Simulation summary

| compound | symmetry | case | theory | relative volume variation [%] |
|---|---|---|---|---|
| O10 Sr4 Ti3 | I4/mmm, No. 139 | P = 3 GPa | DFT (r2SCAN) | -1.754 |
| Si9C7 | R3m | at 0.5 GPa | r2SCAN+rVV10 | -0.448 |
| Nb3Co8Pt | P3m1 | at 9 GPa | DFT (r2SCAN) | -3.904 |
| epsilon-NbN | - | P = 3 GPa | DFT (r2SCAN) | -0.929 |
| tetragonal CHN | - | P = 1 GPa | HSE06+D3 | -11.14 |
| WFe3Ni4 | I4/mmm | at 2 GPa | DFT (PBEsol) | -0.845 |
| Cu1 N3 | I41/amd, No. 141 | P = 2 GPa | r2SCAN+rVV10 | -5.203 |
| F4 O5 Pb3 Ti2 | I4/mmm, No. 139 | P = 4 GPa | DFT (r2SCAN) | -2.974 |
| Se1 Sn1 | I4/m, No. 87 | P = 1 GPa | hybrid DFT (HSE06) | -6.991 |
| Ni2 Pt1 Ru6 | P-3m1, No. 164 | P = 6 GPa | DFT (r2SCAN) | -1.972 |
| MoMn3Pd12 | P4/mmm | at 6 GPa | DFT (PBEsol) | -2.822 |
| Al4 Co5 Cu1 | P4/mmm, No. 123 | P = 2.5 GPa | DFT (r2SCAN) | -1.521 |
| CS14 | R-3m | at 8 GPa | HSE06+D3 | -31.38 |
| 3R-TaSe2 | - | P = 2 GPa | r2SCAN+D3(BJ) | -4.153 |
| CaMgCo2Si2 | P-3m1 | at 9 GPa | DFT (r2SCAN) | -8.210 |
| C40H60N2O6 | P-1, No. 2 | P = 4 GPa | rVV10 | -14.53 |